{"formula": "NbAlBa2O6", "sg": "Fm-3m", "xc": "r²SCAN+D3(BJ)-ATM", "volume [Å³ per atom]": 12.6}
{"formula": "SnPb2Mg2S5", "sg": "R3m", "case": "+1.2% uniaxial strain along [0001]", "xc": "HSE06 hybrid DFT", "calculated E_g [eV]": 0.69}